{"formula": "La2FeRu2Ni", "sg": "C2/m, #12", "xc": "optPBE-vdW", "average DOS within approximately ±0.2 eV of the Fermi level [states/eV per atom]": 1.024, "electron spin polarization in an energy window around E_F [%]": -22.33, "largest local spin magnetic moment μ_spin [μB]": 2.421}
{"formula": "TiMo8", "sg": "I4/mmm, #139", "xc": "AM05", "average DOS within approximately ±0.2 eV of the Fermi level [states/eV per atom]": 0.532}
{"formula": "Fe7Sn", "sg": "I4/mmm, #139", "case": "lattice fixed to that of Fe7Ge", "xc": "GGA-PBEsol", "remark": "doubtful", "average DOS within approximately ±0.2 eV of the Fermi level [states/eV per atom]": 1.119, "electron spin polarization in an energy window around E_F [%]": -15.52, "largest local spin magnetic moment μ_spin [μB]": 1.895}
{"formula": "ordered ZrS1.5Se0.5", "sg": "Fmm2, #42", "case": "P = 16 GPa", "xc": "OFR2", "average DOS within approximately ±0.2 eV of the Fermi level [states/eV per atom]": 0.426}
{"formula": "W3Pd2", "sg": "I4/mmm, #139", "xc": "LDA", "average DOS within approximately ±0.2 eV of the Fermi level [states/eV per atom]": 0.751}
{"formula": "YCo2B2", "sg": "Fddd, #70", "xc": "GGA-PBEsol", "average DOS within approximately ±0.2 eV of the Fermi level [states/eV per atom]": 0.461, "G_Hill [GPa]": 59.50, "Hill-averaged Young's modulus [GPa]": 161.5, "Poisson's ratio (Voigt–Reuss–Hill average)": 0.357, "longitudinal sound velocity v_l (polycrystalline) [km/s]": 6.422, "transverse acoustic velocity v_T in polycrystalline form [km/s]": 3.029}
{"formula": "Bi3Se4", "sg": "R-3m, #166", "case": "P = 1 GPa", "xc": "r²SCAN+D3(BJ)", "average DOS within approximately ±0.2 eV of the Fermi level [states/eV per atom]": 0.387}
{"formula": "Ba2RuFeSe6", "sg": "Fm-3m, #225", "xc": "WC", "average DOS within approximately ±0.2 eV of the Fermi level [states/eV per atom]": 1.141, "electron spin polarization in an energy window around E_F [%]": -8.95, "largest local spin magnetic moment μ_spin [μB]": 2.750}
{"formula": "cubic perovskite lanthanum titanium trioxide", "case": "P = 4 GPa", "xc": "GGA-PBEsol", "average DOS within approximately ±0.2 eV of the Fermi level [states/eV per atom]": 0.384}
{"formula": "IrPt", "sg": "R-3m, #166", "xc": "r²SCAN", "average DOS within approximately ±0.2 eV of the Fermi level [states/eV per atom]": 1.261, "Fermi velocity averaged over the Fermi surface [10⁵ m/s]": 5.032, "G_Hill [GPa]": 137.0, "Hill-averaged Young's modulus [GPa]": 360.4, "relative total energy (I41/amd phase taken as zero) [meV atom⁻¹]": 18.30, "Poisson's ratio (Voigt–Reuss–Hill average)": 0.315}
{"formula": "HfNb2MoAs4", "sg": "Pmm2", "xc": "r²SCAN", "remark": "doubtful: the average over energy may be far from the value at the Fermi level itself, and can even change the other way", "average DOS within approximately ±0.2 eV of the Fermi level [states/eV per atom]": 0.244}
{"formula": "ordered Sn2CTe0.5Se0.5", "sg": "P-6m2, #187", "case": "P = 9 GPa", "xc": "GGA-PBEsol", "remark": "doubtful", "average DOS within approximately ±0.2 eV of the Fermi level [states/eV per atom]": 0.406}
{"formula": "TaWV2C4", "sg": "C2/m", "xc": "r²SCAN", "remark": "doubtful: the average over energy may be far from the value at the Fermi level itself, and can even change the other way", "average DOS within approximately ±0.2 eV of the Fermi level [states/eV per atom]": 0.423}
{"formula": "FeCo2Ge", "sg": "P4/mmm, #123", "case": "(001) biaxial strain, ε = +1.6%", "xc": "r²SCAN", "average DOS within approximately ±0.2 eV of the Fermi level [states/eV per atom]": 0.254, "Fermi velocity averaged over the Fermi surface [10⁵ m/s]": 5.878, "electron spin polarization in an energy window around E_F [%]": 26.52, "largest local spin magnetic moment μ_spin [μB]": 3.055}
{"formula": "Ir5CoNi2", "sg": "I4/mmm, #139", "xc": "LDA", "average DOS within approximately ±0.2 eV of the Fermi level [states/eV per atom]": 1.714, "electron spin polarization in an energy window around E_F [%]": -6.89, "largest local spin magnetic moment μ_spin [μB]": 1.147}
{"formula": "CoPdSi4", "sg": "R-3m", "case": "on the lattice of RuPdSi4", "xc": "SCAN+rVV10", "average DOS within approximately ±0.2 eV of the Fermi level [states/eV per atom]": 0.189}